Computed values

According to HISS, N on O's site in amorphous In-Ga oxide (In:Ga = 3:1) (at an O site originally bonded to Ga at 1.84 Å, Ga at 1.88 Å, In at 2.18 Å) (remark: a learned potential made the glass; not checked against measurements, and a related check on crystals missed; a single hole may be bound too weakly; one site in one model) has an E_CBM - E(+1/0) of 1.04 eV, an E_CBM - E(0/-1) of 0.79 eV, an E(+1/0) - E_VBM of 2.16 eV and an E(0/-1) - E_VBM of 2.41 eV.
At the DD-PBE0 level, a substitutional nitrogen impurity (N_O) in amorphous In-Ga-Zn-O of composition In:Ga:Zn = 10:1:1 (O site originally coordinated by three In (2.08, 2.11, 2.52 Å) and one Zn (2.09 Å)) (remark: a learned potential made the glass; not checked against measurements, and a related check on crystals missed; one site in one model; may include the glass's own relaxation) shows an E_CBM - E(+1/-1) of 0.70 eV and an E(+1/-1) - E_VBM of 1.92 eV.